Calculated properties

Pb₂Hg₃Te₅ (I4̄m2)
functional: HLE16
mean electron effective mass: 0.56 electron masses

BeCd4Se5 (I-4)
functional: DFT (PBEsol)
mean electron effective mass: 0.09 electron masses

LiYPtSi (F-43m)
functional: WC
mean electron effective mass: 0.47 electron masses

CuHg₂AlSeS₃ (Cm)
functional: DFT (r2SCAN)
mean electron effective mass: 0.09 electron masses

NaCuC₂ (P4/mmm)
functional: DFT (PBEsol)
mean electron effective mass: 0.34 electron masses

NaAgTe (F4̄3m)
functional: AK13
mean electron effective mass: 0.23 electron masses

Te₃SeO₈ (Pm)
functional: HSE06+D3(BJ)
remark: doubtful
mean electron effective mass: 0.89 electron masses

Mg₂Cd₃ZnS₆ (P4̄m2)
functional: DFT (r2SCAN)
mean electron effective mass: 0.21 electron masses

Mg2Sn2P3Sb (C2)
functional: DFT (PBEsol)
mean electron effective mass: 0.11 electron masses

Cu₂CdSnSSe₃ (Cm)
functional: hybrid DFT (HSE06)
mean electron effective mass: 0.10 electron masses

MgOCl (C2/m)
functional: MN15-L
remark: doubtful
mean electron effective mass: 0.71 electron masses

Sr₂CdPbTe₄ (P2/m)
functional: DFT (r2SCAN)
mean electron effective mass: 0.29 electron masses

Ga₃BP₄ (Amm2)
functional: DFT (LDA)
remark: doubtful
mean electron effective mass: 0.36 electron masses

Na₃Ir₃Se₅S (Cm)
functional: DFT (LDA)
remark: doubtful
mean electron effective mass: 0.27 electron masses

Ga₂AlPSb₂ (Imm2)
functional: DFT (PBEsol)
mean electron effective mass: 0.25 electron masses

K₂Pd₃Se₄ (Fmmm)
functional: DFT (PBEsol)
mean electron effective mass: 0.54 electron masses